compound; space group; system; functional; remark; result
InGaZnO4 (amorphous, low density, 5.24 g/cm³); -; "Ga atom (with a share of the trapped electrons; neighbours O at 1.91, 1.93 and 1.94 Å; nearest metal Zn at 2.57 Å; 1.86 Å from the defect) at an O vacancy (charge 0; the missing O was bonded to 1 In, 2 Ga and 1 Zn; nearest metals Zn at 1.7 Å, Ga at 1.8 Å, Ga at 1.9 Å, In at 2.5 Å and Zn at 3.7 Å)"; HSE06 ΔSCF on r2SCAN geometries; "not checked against measurements; a learned potential made the glass"; Ga 2p core-level shift (CLS) from the mean Ga binding energy in the pristine film -0.42 eV
[WO2(OH)2(H2O)2](aq); -; distorted octahedral, S = 0; B3LYP-D4/C-PCM with no outer waters; -; "O–H bond length for the most positively charged H 0.972 Å; ZPVE 213.3 kJ/mol; coordination number of W 6"
adlayer of NbCp on Si-terminated NbSi2(10-12); -; lateral cell area: 1.53 nm²; rev-vdW-DF2; "not checked against measurements; the program warned about an electronic state"; ΔE_f per adsorbate at 5.2 nm^-2 vs. Nb(s), CH4(g), H2(g), mean 5.59 eV
the gas-phase dissociative ionization e⁻ + SiH3(OCH2CF3) → SiH3 + OCH2CF3⁺ (rearranged) + 2 e⁻; -; -; PBE0-D3(BJ)//ωB97X-D3(BJ); not checked against measurements; reaction threshold energy from thermochemistry at 0 K 12.42 eV
atomic P on the Cu(110) surface; -; 1.8 P atoms/nm², most stable site; RPBE on rescaled rev-vdW-DF2 geometries; the same calculation in rev-vdW-DF2 missed its lab check on pure metals; adsorption energy of P relative to gas-phase PH3 − 3/2 H2 (negative = exothermic) -0.81 eV
dimerized Si(100)-(2×1) with one terminal Si-Cl bond per dimer atom; -; "etch step Cl2(g) → Cl (on the site's neighbour Si) + Cl (on the site's own Si), with the surface's Si-Si parted (the first reaction of Cl2 near the Si-O back bond of (*O)(*Si)(*SiCl)SiCl; O inserted in one of its back bonds), 1.18 nm² slab model"; r2SCAN+rVV10; "this method missed its lab check on barriers; another bond may react more easily"; "ΔE‡ relative to the adsorbed reactants 0.58 eV; barrier height relative to the separated reactants 0.37 eV; E_a (reverse) 2.74 eV; overall forward barrier (maximum energy rise between any two states in reaction order) 0.58 eV"
neutral Sn atom interacting with a neutral Ir atom in vacuum; -; ΔE = E_pair − ΣE_atom, lowest electronic state identified; scalar-relativistic Hartree-Fock; not checked against measurements; "pair interaction energy at an interatomic distance of 0.9 Å 484.0 eV; pair interaction energy at an interatomic distance of 1 Å 307.7 eV"
intermediate of the gas-phase reaction HfCpCl3 + SiH3OSiOSiH3 → Hf(SiCl(OSiH3)2)CpCl2; -; "singlet, with both the old and the new bonds; second reactant: a molecular model of a twofold Si, which is a silylene; surface modeled: silica"; PW6B95-D3(BJ)//ωB97X-D3(BJ); not checked against measurements; enthalpy relative to the separated reactants at 298 K -86.9 kJ/mol
bulk CuO; P21/c; etch reaction CuO(s) + 2 Hacac(g) → Cu(acac)2(g) + H2O(g); RPBE//r2SCAN+rVV10; "only r2SCAN+rVV10 has a lab check's verdict; r2SCAN+rVV10 distorts this crystal's cell"; overall reaction energy, normalised to the number of atoms removed -0.29 eV
HfF4(100); -; ligand transfer F* + Hacac → acac* + HF, which hands acac to a top Hf atom (originally bonded to 6 F), A = 1.52 nm² per surface cell; transition-state theory on HSE06-D3(BJ)//r2SCAN+rVV10; "r2SCAN+rVV10 missed its lab check on barriers; the products lie above the transition state"; "log10 of the kinetic constant in s⁻¹ for the adsorbed molecule passing over the barrier at 150 °C 6.3; log10 of the kinetic constant in s⁻¹ for the adsorbed molecule passing over the barrier at 250 °C 7.5; log10 of the kinetic constant in s⁻¹ for the adsorbed molecule passing over the barrier at 350 °C 8.4"
tetragonal SnO; -; P atom occupying an O lattice site (P_O); r2SCAN+rVV10 with HSE06 band edges + a hydrogenic model with r2SCAN's band mass; "an unsure finite-size correction; this method missed its lab check"; "trap level E_t − E_v (-/0) 0.11 eV; trap depth E_c − E_t (-/0) 0.16 eV"
monoclinic HfO2; P2_1/c; Cu interstitial (Cu_i), total spin moment of 0 μB in the +3 charge state and 1 μB in the +2 charge state; DD-r2SCAN; such values missed their lab check; FWHM at 0 K of the luminescence from electron capture by a centre of charge +3 0.60 eV
Langmuir–Hinshelwood step acac(a) + NH3(a) → Hacac(a) + NH2(a) over Mo(111); -; Hacac: acetylacetone (enol), acac: acetylacetonate; harmonic transition-state theory on optB88-vdW//rev-vdW-DF2; the same calculation in rev-vdW-DF2 missed its lab check on barriers; "log10 of the forward rate constant in site⁻¹ s⁻¹ at 200 °C and unit coverages 1.5; log10 of the forward rate constant in site⁻¹ s⁻¹ at 300 °C and unit coverages 3.3; log10 of the forward rate constant in site⁻¹ s⁻¹ at 400 °C and unit coverages 4.5; common logarithm of the rate constant of the back reaction in s⁻¹ per site, at 300 °C and unit coverages 7.5"
polar Pca2₁ ZrO2 containing Sr on 3.12% of cation sites together with compensating O-site vacancies on 1.56% of O sites; -; on a (001) polar-phase template at 0% epitaxial strain, in its own energetically favored orientation, one Zr31SrO63 quasirandom configuration; HSE06 on r2SCAN+rVV10 geometries; not checked against measurements; calculated band-gap energy (counting any defect levels) 5.07 eV
gas-phase reaction Si(allyl)(OMe)3 → Si(OMe)3 + allyl; -; -; a collision-limit estimate on r2SCAN-D4//PBE0-D3(BJ); not checked against measurements; "upper limit of log10 k∞ (k∞ in s⁻¹) at 200 °C -13.4; upper limit of log10 k∞ (k∞ in s⁻¹) at 300 °C -7.7; upper limit of log10 k∞ (k∞ in s⁻¹) at 400 °C -3.7"
reaction Rh(cod)(Cp)* → Rh(cyclo[CCHCHCHCH])(cod)* + H* on Rh(111) precovered with 5.1 O per nm²; -; 1.57 nm² cell, cod: 1,5-cyclooctadiene; RPBE//rev-vdW-DF2; "the barrier may be too high, as the path starts above the reactants' lowest state; any barrier to entering the layer is left out"; apparent activation energy relative to the gas-phase reactant 1.08 eV
8-monolayer-thick MoS2 film with AbA BcB CaC AbA BcB CaC AbA BcB stacking order; -; atomic planes listed from the bottom, A/B/C for anions and a/b/c for cations; rev-vdW-DF2 with spin-orbit coupling; not checked against measurements; "layer-projected weight of the valence band maximum (VBM) on layer 6 from the bottom 28 %; layer-projected weight of the valence band maximum (VBM) on layer 7 from the bottom 46 %; layer-projected weight of the valence band maximum (VBM) on layer 8 from the bottom 18 %; CB edge position (0.56 of the way from the zone centre to K) vs. top vacuum level -4.945 eV; share of the CBM partial charge density in layer 1 from the bottom 30 %; share of the CBM partial charge density in layer 2 from the bottom 39 %"
monoclinic (P21/c) HfO2 with Al on 6.25% of the cation sites, compensating vacancies on 1.56% of the O sites and uncompensated vacancies on 3.12% of the O sites; -; stress-free, one quasi-random Hf30Al2O61 cell; r2SCAN+rVV10; not checked against measurements; "isotropic aggregate bulk modulus, (K_V + K_R)/2 190 GPa; Hill shear modulus, G_H 94 GPa"
amorphous Al2O3 between TaN(001) electrodes; -; "N atom (bonded to 1 Al at 1.76 Å and 4 Ta at 2.13 to 2.33 Å; 0.7 Å outside the electrode's outer plane) in a stack"; LAK ΔSCF on r2SCAN geometries; "atoms' shifts narrowly missed their lab check; one small model of the interface; the stack has a lower, rebuilt form"; "N 1s BE (vs. E_F, calibrated to one measured line) 397.61 eV; ΔE_B(N 1s) relative to the mean line inside the electrode -0.35 eV"
YHg; Pm-3m; r2SCAN structure; HSE; -; ρλ at constant λ 12.5 ×10⁻¹⁶ Ω m²
Rh(CH2CHCH2)3 + AlH(CH3)2 → RhH(CH2CHCH2)2 + Al(CH2CHCH2)(CH3)2 ligand-exchange transition state in the gas phase; -; step 2 of 2 along the singlet reaction coordinate; ωB97X-D3(BJ); -; "r(Rh–C) of the scissile bond 2.89 Å; Mayer bond order of the reaction's scissile Rh–C bond 0.12; r(Al–H) of the scissile bond 1.96 Å; Mayer bond order of the reaction's scissile Al–H bond 0.20; Rh–H distance (bond formed in the reaction) 1.58 Å; Mayer bond order of the new Rh–H bond made by the reaction 0.64"
amorphous In-Zn oxide (In:Zn = 1:5); -; "Zn atom (bonded to 4 O; 2.07 Å from the defect) at an O vacancy (charge +2; the missing O was bonded to 4 Zn; nearest metals Zn at 1.9 Å, Zn at 2.0 Å, Zn at 2.1 Å, Zn at 2.5 Å and Zn at 2.9 Å)"; HSE06 on r2SCAN geometries; "such values missed their lab check; a learned potential made the glass"; ⁶⁷Zn quadrupolar coupling constant C_Q 26.9 MHz
anatase cell of 8 TiO2 units in which gadolinium replaces 1 of the titanium atoms and fluorine replaces 1 of the oxygen atoms; -; most stable configuration found, fully relaxed cell, Cm symmetry, parent anatase axes a ≤ b; r2SCAN+rVV10; "this method missed its lab check; the cell is polar, so this may be a frozen ferroelectric's response"; "soft-mode frequency (E ∥ a) 136 cm^-1; wavenumber of the soft transverse optical phonon polarised along b 35 cm^-1; soft phonon frequency for polarization along c 344 cm^-1; soft-mode dielectric strength normalised to the sum over all polar phonons (E ∥ a) 0.11; proportion of the ionic dielectric response along b arising from the soft phonon 0.29; c-axis soft-mode contribution normalized to the c-axis ionic dielectric constant 0.13"
gas-phase EI fragmentation pathway GaH3(PH3) + e⁻ → GaH2(PH3) + H⁺ + 2e⁻; -; -; CCSD(T)//ωB97X-D3(BJ); not checked against measurements; reaction threshold energy from thermochemistry at 0 K 17.05 eV